First-principles data

Within r²SCAN, an O atom (bonded to 3 In; 3.67 Å from the defect) at an O vacancy holding two H (charge +2; as one H on metal and a hydroxyl; the missing O was bonded to 2 In, 1 Ga and 1 Zn; nearest metals Ga at 2.0 Å, In at 2.2 Å, Zn at 2.5 Å, In at 2.5 Å and Zn at 3.2 Å) in InGaZnO₄ (amorphous) (remark: such values missed their lab check; a learned potential made the glass) is found to have a nuclear quadrupole coupling constant C_Q of ¹⁷O of 5.45 MHz and an electric-field-gradient (EFG) asymmetry η of 0.44.